compound	system	method	remark	result
wurtzite AlN	nearest-neighbor N<sub>i</sub>–Si<sub>Al</sub> pair, charge -1, spin 1/2, about C1 symmetry, nucleus: Al with 5 N at 1.92 to 2.08 Å, 2.94 Å from the atom with the most spin	PBEsol on HSE06 geometries	this charge is never the stable one	e²qQ/h of ²⁷Al -1.87 MHz; net unpaired spin inside the atomic Voronoi polyhedron 0.012 electrons
α-Al<sub>2</sub>O<sub>3</sub>	nearest-neighbor Cl<sub>O</sub>–C<sub>Al</sub> pair, charge +1, spin 1/2, about C1 symmetry, nucleus: Al with 6 O at 1.83 to 1.97 Å, 2.71 Å from the atom with the most spin	HSE06	-	e²qQ/h of ²⁷Al 2.14 MHz; EFG asymmetry (V<sub>xx</sub> − V<sub>yy</sub>)/V<sub>zz</sub> 0.64; net unpaired spin inside the atomic Voronoi polyhedron 0.010 electrons; s-projected spin magnetization within the atom's PAW sphere 0.004 electrons; p-projected spin magnetization within the atom's PAW sphere 0.005 electrons; d-orbital spin population in the atom's PAW sphere 0.002 electrons